{"formula": "monoclinic VNbAs2P2", "sg": "Cm, #8", "xc": "LDA", "remark": "doubtful: it includes the strain energy of another functional's geometry", "formation energy [eV per atom]": -0.60}